HSE06 run on CaPtH4, slab model of the (001) surface, thickness t ≈ 10 Å (ordered-cell indices), F substitution at the outermost H sites finished: electron affinity χ = 2.88 eV
LDA run on Y2RhSi3 (P63/mmc) (remark: doubtful: it includes the strain energy of another functional's geometry) finished: E_form = -0.99 eV/atom
WC run on Hf2Si (dihafnium silicide) (#140), Sn_{Si}, 1 of 8 replaced finished: density of electronic states g(E) within roughly 0.4 eV on either side of the Fermi level = 0.428 states/eV per atom
PBEsol+U run on CsKNiC4N4 (#15), Va_{K} (q = 0), 44 atoms/cell finished: net magnetic moment of the simulation cell (spin only) = 1 μB, largest atomic spin magnetic moment = 0.508 μB
r²SCAN-L run on Cd2Hg2SeTe3 (#115), Ga_{Hg}, 1 of 8 replaced (remark: doubtful: it includes the strain energy of another functional's geometry) finished: substitution energy E_sub = -0.07 eV
PBEsol run on RuSn (Pm-3m), neutral Sn vacancy, 32-atom cell (remark: doubtful) finished: net magnetic moment of the simulation cell (spin only) = 0.229 μB, largest atomic spin magnetic moment = 0.015 μB
evGW0@r²SCAN run on Ga3NP2 (0 1 0) surface (#44), t_film = 5.5 Å finished: computed E_g = 2.30 eV
LDA run on Ba6Au3Sb2As (#71) (remark: doubtful: it includes the strain energy of another functional's geometry) finished: Ba2AuSb–Ba2AuAs mixing energy (Fm-3m endmembers as reference) = -0.877 meV per atom
PBEsol run on TaNb2Mo3 (1 0 1) surface (#123), t_film = 12.1 Å finished: WF = 3.81 eV
WC run on VGeO4 (I41md), (110) surface, 6.6 Å film (remark: doubtful: it includes the strain energy of another functional's geometry) finished: surface energy γ = 0.98 J/m^2
PBEsol+DMFT run on Cr3HfTi2N6 (P3m1) finished: largest long-lived d-shell local moment in the paramagnetic state = 2.679 μB, largest equal-time local magnetic moment of any d shell = 2.953 μB
r²SCAN+SOC run on D022 titanium trialuminide (#139), Mo_{Ti}, 1 of 9 replaced finished: substitution energy E_sub = 0.15 eV
LDA run on Ba2C2Cl (#15) (remark: doubtful: it includes the strain energy of another functional's geometry) finished: E_form = -0.79 eV/atom
r2SCAN run on D022 NbAl3 (I4/mmm), Ag substituting for Al (site 1 of 2), 1 in 27 finished: substitution energy E_sub = 1.67 eV
GW (G0W0 from r²SCAN) run on MgZrTiO5 (#36), N_{O} (site 5 of 5), dopant: N, 10% finished: computed largest eigenvalue gap in the neighborhood of the Fermi level = 2.309 eV, computed energy separation between the highest filled and lowest empty states = 2.309 eV
LDA run on LaGa4Al (1 1 0) surface (#63), t_film = 8.6 Å (remark: doubtful) finished: density of electronic states g(E) within roughly 0.2 eV on either side of the Fermi level = 0.296 states/eV per atom
HSE06 run on MgYPt2 (1 1 0) surface (#123), t_film = 7.3 Å (remark: doubtful) finished: density of electronic states g(E) within roughly 0.2 eV on either side of the Fermi level = 0.250 states/eV per atom
r²SCAN+D3(BJ)-ATM run on L21 Zr2TiAl (1 1 0) surface, t_film = 4.8 Å finished: surface energy γ = 1.85 J/m^2
LDA run on Mg14InGa (#123), Va_{Mg} (q = 0) (site 3 of 5), 64 atoms/cell (remark: doubtful) finished: density of electronic states g(E) within roughly 0.4 eV on either side of the Fermi level = 0.359 states/eV per atom
HLE17 run on Ga4NP2As (11-20) surface (#156), t_film = 9.3 Å (remark: doubtful: the cells may differ in a second way, such as a distortion that only some of them made, so their differences needn't come from the stated change) finished: computed E_g = 1.46 eV
WC run on Pb13SbSn2S16 (#1) (remark: doubtful) finished: largest atomic spin magnetic moment = 0.049 μB
LDA run on Si2Te2I (#2) finished: m_e* = 0.72 m₀
TASK run on Cs2PbBr4 (#12) finished: computed smallest valence-to-conduction band gap at the same k-point = 4.479 eV
PET-OMat-S (machine-learned potential) run on In2Ga2PSb3 (11-20) surface (#156), t_film = 10.8 Å finished: surface energy γ = 0.33 J/m^2